DFT results

Within r²SCAN+rVV10, the band of the Al-O stretch of OH bonded to Al (mixed with the motion of the slab's own bonds; 8 modes per cell) on AlN(0001) covered by 3/4 ML OH + 1/4 ML H2O at Al atop sites (1.0 nm² supercell) (remark: the slab has an unscreened polarization field; noisy force constants) is found to have a Cartesian force constant of the bonded pair projected onto the bond axis of 16.3 eV/Å² and a band composition (share of the assigned motion) of 74 %.